First-principles data

| Formula | Symmetry | Case | Theory | Remark | Formation energy [eV per atom] | experimental value |
|---|---|---|---|---|---|---|
| Te<sub>6</sub>As<sub>3</sub>P<sub>5</sub> | Pm | - | LDA | doubtful: it includes the strain energy of another functional's geometry | 0.12 | - |
| Sn<sub>5</sub>Pb<sub>3</sub>Se<sub>8</sub> | Cm | - | r2SCAN-L | doubtful: it includes the strain energy of another functional's geometry | -0.53 | - |
| RbTlIn<sub>2</sub>I<sub>4</sub> | P2/m | - | HSE06 | - | -0.91 | - |
| ZnP<sub>2</sub> | Pna2<sub>1</sub> | - | PBEsol+D3(BJ) | - | -0.19 | ZnP2 (phase not stated): formation enthalpy -101.7 kJ/mol (298 K, relative to white phosphorus) |
| Li<sub>2</sub>LaSbO<sub>4</sub> | Imma | - | PBEsol | - | -2.16 | - |
| WMo<sub>4</sub>S<sub>5</sub>Se<sub>5</sub> | Cm | freestanding sheet, number of layers: 1 | r2SCAN+D3(BJ) | - | -0.80 | - |
| NbPdGe | Pnma | - | r2SCAN | - | -0.52 | - |
| AgBS2 | R3c | - | LDA | doubtful: it includes the strain energy of another functional's geometry | -0.30 | - |
| Sc<sub>4</sub>PtNi<sub>2</sub>Au | R-3m | - | r2SCAN | - | -0.79 | - |
| Sc<sub>2</sub>TeSe | R3m | - | OFR2 | doubtful: it includes the strain energy of another functional's geometry | -1.50 | - |
| Al<sub>4</sub>P<sub>3</sub>N | Pm-3m | - | PET-OMAD-S (machine-learned potential) | - | -0.23 | - |
| Zn<sub>4</sub>SSe<sub>2</sub>Te | R3m | - | HSE06 | - | -0.79 | - |
| Ta2WMo3N4 | P4mm | - | BEEF-vdW | doubtful: it includes the strain energy of another functional's geometry | -0.49 | - |
| FeNi<sub>3</sub>P<sub>2</sub> | C2/c | - | HSE06 | doubtful: it includes the strain energy of another functional's geometry | -0.30 | - |
| Au2HgGeS4 | Pmn21 | - | PET-OMAD-S (machine-learned potential) | - | -0.12 | - |
| FeIr<sub>2</sub>Rh | I4/mmm | - | r2SCAN+rVV10 | - | -0.08 | - |